Simulation summary

orthorhombic LaRhO₃ by DFT-HSE06 -> calculated Eg (direct) 2.14 eV, calculated Eg^SOC 2.12 eV; vs observed: band gap = 1.35 eV
CaNi₅Pt₄₂(0001) surface [P3̄m1] by RPBE (remark: on the CaPt3 side of (0001), O next to Ca, H to Pt) -> dissociative adsorption barrier of gas-phase H₂O (RPBE) 0.03 eV, RPBE energy barrier for H₂O dissociation from the molecularly adsorbed state 0.57 eV, transition-state energy ETS for dissociative adsorption of H₂O with the RPBE functional 0.03 eV
KTlI₄ [I4mm] by r²SCAN+rVV10 -> theoretical density 4.84 g/cm3, energy relative to competing phases 31 meV atom⁻¹, cohesion energy 2.30 eV/atom
La₂SeS₂ [Pnma] by HSE06+D3 -> mean atomic volume 24.7 Å³ per atom